First-principles data

When the aqueous conversion of [In(C2H3N3)(OH)(H2O)4]²⁺ (octahedral, singlet, ligand bound by 1 ring N, protonated at ring N) to [In(C2H2N3)(H2O)6]²⁺ (pentagonal bipyramidal, singlet, ligand bound by 1 ring N) (balanced by liquid water; ligand, in any protonation state: 1,2,3-triazole) is calculated with ωB97M-V/SMD//B3LYP-D4 with no outer waters (remark: not checked against measurements), the standard Gibbs free energy change at 25 °C is 27.1 kJ/mol.
We ran LC-ωPBE-D3(BJ)/SMD//B3LYP-D4 with no outer waters on the aqueous conversion of [SbCl(OH)2] (trigonal pyramidal, singlet) to [SbCl(OH)2(H2O)] (seesaw, singlet) (balanced with H2O(l)) (remark: not checked against measurements) and found that its standard Gibbs free energy change at 25 °C is 7.2 kJ/mol.
We ran LC-ωPBE-D3(BJ)/SMD//B3LYP-D4 with no outer waters on the aqueous conversion of [Cu(C3H4N2)(H2O)2]⁺ (distorted T-shaped, singlet, ligand bound by 1 ring N, protonated at ring N) to [Cu(C3H4N2)(H2O)]⁺ (linear, singlet, ligand bound by 1 ring N, protonated at ring N) (balanced by liquid water; ligand, in any protonation state: imidazole) (remark: not checked against measurements) and found that its standard Gibbs free energy change at 25 °C is -6.3 kJ/mol.
We ran PBE0-D3(BJ)/SMD//B3LYP-D4 with no outer waters on the aqueous conversion of [WO(O2)3]²⁻ (roughly pentagonal bipyramidal, singlet, ligand bound by 6 O) to [WO(HO2)(O2)2(OH)]²⁻ (pentagonal bipyramidal, singlet, ligand bound by 5 O, protonated at O) (balanced by liquid water; ligand, in any protonation state: peroxide) (remark: not checked against measurements) and found that its standard Gibbs free energy change at 25 °C is 17.8 kJ/mol.
We ran LC-ωPBE-D3(BJ)/SMD//B3LYP-D4 with no outer waters on the aqueous conversion of [Cr(HO2)2(OH)(H2O)3] (octahedral, quartet, ligand bound by 2 O, protonated at O ×2) to [Cr(HO2)(O2)(H2O)3] (octahedral, quartet, ligand bound by 3 O, protonated at O) (balanced by liquid water; ligand, in any protonation state: peroxide) (remark: not checked against measurements) and found that its standard Gibbs free energy change at 25 °C is 4.4 kJ/mol.
We ran ωB97M-V/SMD//B3LYP-D4 with no outer waters on the aqueous conversion of [Si(C3H2O4)(C3H3O4)(OH)(H2O)2] (octahedral, singlet, ligand bound by 3 carboxyl O, protonated at carboxyl O) to [Si(C3H2O4)2(H2O)2] (octahedral, singlet, ligand bound by 4 carboxyl O) (balanced by liquid water; ligand, in any protonation state: malonate) (remark: not checked against measurements) and found that its standard Gibbs free energy change at 25 °C is -7.5 kJ/mol.
When the aqueous conversion of [Hf(C4H3O6)(OH)(H2O)3] (capped octahedral, singlet, ligand bound by 1 alcohol O and 2 carboxyl O, protonated at alcohol O) to [Hf(C4H4O6)(OH)2(H2O)2] (pentagonal bipyramidal, singlet, ligand bound by 1 alcohol OH and 2 carboxyl O, protonated at alcohol O and coordinated alcohol O) (balanced by liquid water; ligand, in any protonation state: L-tartrate) is calculated with LC-ωPBE-D3(BJ)/SMD//B3LYP-D4 with no outer waters (remark: not checked against measurements), the standard Gibbs free energy change at 25 °C is 4.4 kJ/mol.
When the aqueous conversion of [Zn(HO2)2(H2O)3] (trigonal bipyramidal, singlet, ligand bound by 2 O, protonated at O ×2) to [Zn(HO2)(H2O2)(OH)(H2O)2] (trigonal bipyramidal, singlet, ligand bound by 1 O and 1 OH, protonated at O ×2 and coordinated O) (balanced by liquid water; ligand, in any protonation state: peroxide) is calculated with ωB97M-V/SMD//B3LYP-D4 with no outer waters (remark: not checked against measurements), the standard Gibbs free energy change at 25 °C is -2.8 kJ/mol.